Calculated properties

At the DFT (PBE) level, ordered CdSe0.5Te0.5 [P3m1] ((0001) in-plane biaxial strain of +1.5%) shows an energy relative to the unstrained cell of 3.203 meV/atom and a mean in-plane stress, positive in tension of 1.020 GPa.

At the MEAM (force field) level, Co3Cu2 [C2/m] ((100) in-plane biaxial strain of +0.8%) shows an energy relative to the unstrained cell of 0.890 meV/atom and a mean in-plane stress, positive in tension of 1.440 GPa.

At the DFT (PBE) level, InGaP2 [P3m1] (+1.8% shear strain between [1-100] and [11-20]) shows an energy relative to the unstrained cell of 0.948 meV/atom and a shear stress of 0.674 GPa.

At the MACE-MPA-0 (machine-learned potential) level, CsCrP2Se7 [C2] (uniaxial [100] strain of +0.5%) shows an energy relative to the unstrained cell of 0.088 meV/atom and a uniaxial stress, positive in tension of 0.179 GPa.

At the PET-OMat-S (machine-learned potential) level, HMnO2 [P21/c] (+1.5% uniaxial strain along [100]) shows an energy relative to the unstrained cell of 0.880 meV/atom and a uniaxial stress, positive in tension of 2.193 GPa.

At the DFT (PBEsol) level, ordered NiGe0.5Si0.5 [Pmn2_1] (under biaxial strain of +2% in the (001) plane, other dimensions fixed) (remark: doubtful) shows an energy relative to the unstrained cell of 11.61 meV/atom.

According to MACE-MPA-0 (machine-learned potential), Sr2ZrSnO6 [I4/m] (+1.5% biaxial strain in the (100) plane) has an energy relative to the unstrained cell of 5.423 meV/atom and a mean in-plane stress, positive in tension of 4.023 GPa.

At the rev-vdW-DF2 level, ordered GeS0.25Se0.75 [Pm] (+2% strain along the [100] axis, no transverse cell relaxation) shows an energy relative to the unstrained cell of 0.942 meV/atom and a uniaxial stress, positive in tension of 0.691 GPa.